DFT results

Zn2TeCl3 in P21/c, no. 14
functional: r²SCAN+D4
magnetic moment: 0.00 μB per atom

YMoN2 in P-1, no. 2
functional: HSE06
computed energy gap: 0.79 eV

L12 Cu3Ag in Pm-3m, interstitial Al
functional: r2SCAN
remark: with the framework broken
binding energy for single-Al insertion: -0.38 eV

uranium tetraboride (UB4) in P4/mbm, no. 127, (201) facet
functional: r2SCAN
specific surface energy: 2.22 J/m^2

Li2Mg2Si4O11 in P-1, no. 2
functional: r2SCAN
computed energy gap: 5.87 eV

Y3AlO6 in Cmc21, no. 36, (110) facet
functional: HSE06, as a correction to r²SCAN+rVV10
ionization energy of the lowest-energy surface (HSE06): 6.11 eV
E_vac − EC (HSE06): 0.02 eV

BaCu2In5 in Immm, no. 71
functional: r2SCAN
modulus of rigidity: 31 GPa
elastic modulus (E): 79 GPa

Y2BiO in P4/nmm
functional: r²SCAN+rVV10
formation enthalpy: -2.18 eV per atom

Hf3Sb in I-4, no. 82
functional: r²SCAN+rVV10
bulk modulus: 125 GPa

Sr2MoO4 in Cmce, no. 64, (001) facet
functional: r²SCAN+U
specific surface energy: 0.81 J/m^2

Ti2Ni3Zn in P-3m1, no. 164
functional: r2SCAN
Wulff shape elongation: 1
flatness of the minimum-surface-energy crystal shape: 1.02
percentage area of the main crystallographic form in the equilibrium habit: 43.8 %
mean surface energy of the equilibrium morphology: 1.91 J/m^2
formation energy at a particle size of 5 nm: -0.190 eV per atom
Wadell sphericity of the Wulff polyhedron: 0.93

RhAuBe2 in Fm-3m, no. 225, (110) facet
functional: r2SCAN
r²SCAN adsorption energy of H: -0.48 eV
E_ads of CO (r2SCAN): -1.85 eV
atomic hydrogen adsorption energy minus CO adsorption energy from the r²SCAN meta-GGA: 1.37 eV

BiAlTeO6 in P312, no. 149
functional: G0W0 with spin-orbit coupling
computed energy gap: 3.98 eV

Pd2Si in Fm-3m
functional: r2SCAN
formation enthalpy: -0.62 eV per atom
experiment: Pd2Si (P-62m): formation enthalpy = -240 kJ/mol (298 K)

Mo3ReSb4O4F36 in P1, no. 1
functional: r²SCAN+rVV10
volumetric mass density: 4.19 g cm⁻³
decomposition energy (negative if stable): 12 meV atom⁻¹
atomization energy per atom: 4.17 eV per atom

zinc-blende germanium carbide in F-43m, no. 216
functional: r2SCAN
formation enthalpy: 0.39 eV per atom

Ca5Al9 in R-3m, no. 166
functional: r2SCAN
bulk modulus: 53 GPa

YCuIn in P-62m, no. 189
functional: r2SCAN
formation enthalpy: -0.50 eV per atom

Cs3Ir2O8 in R-3m
functional: r2SCAN
volumetric mass density: 5.46 g cm⁻³
decomposition energy (negative if stable): 79 meV atom⁻¹
atomization energy per atom: 4.09 eV per atom
electronic density of states at the Fermi level N(EF): 0.59 per eV per atom

sillenite-type Bi12TiO20
functional: r²SCAN+rVV10
modulus of rigidity: 36 GPa
elastic modulus (E): 91 GPa

La4Te2Br3 in P-3m1
functional: optB86b-vdW
interlayer slip barrier per unit area: 2.02 meV/Å^2
sliding barrier ΔE_slide (larger value if there are two inequivalent gaps): 2.02 meV/Å^2

Lu3Th in P63/mmc, no. 194
functional: r2SCAN
modulus of rigidity: 30 GPa
elastic modulus (E): 74 GPa

Cu2HgGeTe2Se2 in C2, (100) surface
functional: r2SCAN
remark: on (100), next to Cu and Se
r2SCAN activation energy for H2 dissociation from the gas phase: 1.586 eV
final-state energy for H2 dissociation onto adjacent sites (r2SCAN): 1.51 eV
r²SCAN transition state energy for dissociative chemisorption of H2: 1.59 eV

Sr8Cu7CdF32 in Immm
functional: r²SCAN+U
volumetric mass density: 4.51 g cm⁻³
decomposition energy (negative if stable): 12 meV atom⁻¹